Computed values

At the r2SCAN+D3(BJ)+SOC level, neutral Vac_Al in tetragonal Hf₂Ga₂Al in P4/mbm (supercell size: 40 atoms) shows a near-Fermi-level density of states (DOS, window half-width ≈ 0.4 eV) of 0.398 states/eV per atom.
According to GGA-PBEsol, tetragonal TiMnAl₂ in P4/mmm (remark: without LO-TO splitting) has an ω_max(Γ) of 335 1/cm.
At the r²SCAN level, P substituting for Si in Al2SiSe in I-42d (1 in 8) shows a length of lattice vector a of 5.711 Å, a c of 11.37 Å, an average of the 4 shortest interatomic distances from the doping site of 2.387 Å and a ΔV_atom/V_atom of -1.133 %.
According to MACE-MPA-0 (machine-learned potential), neutral Vac_Ga (site 3 of 3) in monoclinic In₃Ga₅N₈ in Cm (32-atom cell, chemical potentials of the pure elements) has an E_f of 6.1 eV.
At the MACE-MPA-0 (machine-learned potential) level, neutral Ga_N (site 1 of 2) in rhombohedral Hf₅Ga₂N₃ in R-3m (40-atom cell, chemical potentials of the pure elements) shows an E_f of 5.7 eV.
According to SCAN+rVV10, a (100)-oriented tetragonal CuHg₂BS₄ surface in I-4 (13.6-Å-thick slab) has a conduction band minimum below the vacuum level of 5.3 eV.
At the LDA level, trigonal Ga₁₁GeSe₆S₆ in P3 (intermediate pair) (remark: doubtful: it includes the strain energy of another functional's geometry) shows a pair association energy (negative favors association) of -0.680 eV.
According to r²SCAN, tetragonal RbAgC₂ in P4/mmm has a volume of 27 Å3/atom.